Computed values

Within optB88-vdW, orthorhombic MgRuGa (space group Pmmm, no. 47) ((100) biaxial strain, ε = +1.6%) is found to have an average DOS within approximately ±0.2 eV of the Fermi level of 0.649 states/eV per atom, an average band velocity magnitude at EF of 4.225 10⁵ m/s, a strain-induced change in total energy of 3.799 meV/atom and an average in-plane stress (σxx + σyy)/2 (tensile > 0) of 2.004 GPa.

L10 NiFe (space group P4/mmm, no. 123) (+1.5% biaxial strain parallel to (110), zero out-of-plane strain) was studied in vdW-DF2, where its average DOS within approximately ±0.2 eV of the Fermi level equals 0.721 states/eV per atom, its average band velocity magnitude at EF equals 4.138 10⁵ m/s, its degree of spin polarisation around EF equals -53.04 %, its largest local magnetic moment (spin contribution) equals 2.680 μB, its strain-induced change in total energy equals 5.296 meV/atom and its average in-plane stress (σxx + σyy)/2 (tensile > 0) equals 4.627 GPa. Experiment gives unstrained Fe0.5Ni0.5 (alloy, Fm-3m) an ordered moment of 2.6 μB (for Fe, neutron diffraction and magnetometry).

Within DFT-LDA, hcp Ag is found to have an average DOS within approximately ±0.2 eV of the Fermi level of 0.285 states/eV per atom and an average band velocity magnitude at EF of 12.90 10⁵ m/s.

Within TPSS, trigonal Y3ScC2Se2 (space group P3m1, no. 156) is found to have an average DOS within approximately ±0.2 eV of the Fermi level of 0.058 states/eV per atom.